DFT results

With BEEF-vdW, we obtain for L21 GdPd2In (+2% (001) biaxial strain) (remark: without LO-TO splitting) a top optical phonon of 134 cm⁻¹.

Calculations on In2Al2PSb3 (P3m1, #156) with HSE06 yield a theoretical band gap of 0.3 eV.

With rMS-RPBEl, we obtain for SrCO3 (Imm2, #44) (remark: doubtful) a hole mass (harmonic mean over directions) of 3.954 m_e.

Calculations on Cs2ZnO2 (I4/mmm, #139) with LDA yield a volume of 24 Å³ per atom.